First-principles data

Compound  Space group  Theory  Result
CrAg2NaBr6  R3  r2SCAN+U+rVV10  nearest neighbours (Cr–Br) 2.52 Å; nearest neighbours (Ag–Br) 2.74 Å; nearest neighbours (Na–Br) 2.85 Å
La2SbTe  R-3m  r2SCAN+rVV10  nearest neighbours (La–Sb) 3.21 Å; nearest neighbours (La–Te) 3.29 Å
PtAg6  R-3m  DFT (r2SCAN)  nearest neighbours (Pt–Ag) 2.78 Å; nearest neighbours (Ag–Ag) 2.79 Å
CaTi2Sb2O  P4/mmm  DFT (r2SCAN)  nearest neighbours (Ti–O) 2.03 Å; nearest neighbours (Ti–Sb) 2.88 Å; nearest neighbours (Ca–Sb) 3.40 Å
Ga2CuSe3S  P1  DFT (r2SCAN)  nearest neighbours (Cu–S) 2.26 Å; nearest neighbours (Ga–S) 2.29 Å; nearest neighbours (Cu–Se) 2.39 Å
orthorhombic LuFeO3  Pnma  r2SCAN+U  nearest neighbours (Fe–O) 2.00 Å; nearest neighbours (Lu–O) 2.17 Å
SrGeSeO6  P-31c  DFT (r2SCAN)  nearest neighbours (Se–O) 1.81 Å; nearest neighbours (Ge–O) 1.89 Å; nearest neighbours (Sr–O) 2.52 Å
Ag2InPaI8  P-1  r2SCAN+rVV10  nearest neighbours (Ag–I) 2.76 Å; nearest neighbours (Pa–I) 2.93 Å; nearest neighbours (In–I) 3.28 Å
Ir3HfMg2  Cmmm  DFT (r2SCAN)  nearest neighbours (Hf–Ir) 2.70 Å; nearest neighbours (Mg–Ir) 2.70 Å
USrS3  Pnma  DFT (r2SCAN)  nearest neighbours (U–S) 2.70 Å; nearest neighbours (Sr–S) 2.93 Å
Al2NiS4  P4122  DFT (r2SCAN)  nearest neighbours (Al–S) 2.27 Å; nearest neighbours (Ni–S) 2.39 Å
EuLiCs2I6  Fm-3m  r2SCAN+rVV10  nearest neighbours (Li–I) 2.91 Å; nearest neighbours (Eu–I) 3.07 Å; nearest neighbours (Cs–I) 4.23 Å
GaPr2  Pnma  DFT (r2SCAN)  nearest neighbours (Pr–Ga) 3.12 Å
Ce4TiO4S4  C2/m  DFT (r2SCAN)  nearest neighbours (Ti–O) 1.91 Å; nearest neighbours (Ce–O) 2.30 Å; nearest neighbours (Ti–S) 2.56 Å; nearest neighbours (Ce–S) 2.99 Å
Bi2LaSrS6  P21/c  r2SCAN+rVV10  nearest neighbours (S–S) 2.12 Å; nearest neighbours (Bi–S) 2.58 Å; nearest neighbours (La–S) 2.92 Å; nearest neighbours (Sr–S) 3.05 Å
SnAu7Ba2  P-4m2  DFT (r2SCAN)  nearest neighbours (Au–Au) 2.69 Å; nearest neighbours (Au–Sn) 2.81 Å; nearest neighbours (Ba–Au) 3.43 Å
Ba4Cr2TaS9  P321  DFT (r2SCAN)  nearest neighbours (Cr–S) 2.36 Å; nearest neighbours (Ta–S) 2.43 Å; nearest neighbours (Ba–S) 3.08 Å
PtAg3Br2Cl6  C2/m  r2SCAN+rVV10  nearest neighbours (Pt–Cl) 2.33 Å; nearest neighbours (Ag–Br) 2.63 Å
Rh3LaAs2  C2/m  DFT (r2SCAN)  nearest neighbours (Rh–As) 2.37 Å; nearest neighbours (La–As) 3.08 Å
Ga2AgBaGe  Imm2  DFT (r2SCAN)  nearest neighbours (Ga–Ge) 2.61 Å; nearest neighbours (Ag–Ga) 2.66 Å; nearest neighbours (Ba–Ge) 3.46 Å
TlCdPr  P63/mmc  DFT (r2SCAN)  nearest neighbours (Cd–Tl) 2.87 Å; nearest neighbours (Pr–Cd) 3.45 Å
La5Cu  P4/mmm  DFT (r2SCAN)  nearest neighbours (La–Cu) 3.16 Å; nearest neighbours (La–La) 3.42 Å
TmNiGa2  Cmcm  DFT (r2SCAN)  nearest neighbours (Ni–Ga) 2.47 Å; nearest neighbours (Tm–Ni) 2.78 Å
HoB6O9(OH)3  R3c  DFT (r2SCAN)  nearest neighbours (H–O) 0.98 Å; nearest neighbours (B–O) 1.36 Å; nearest neighbours (Ho–O) 2.32 Å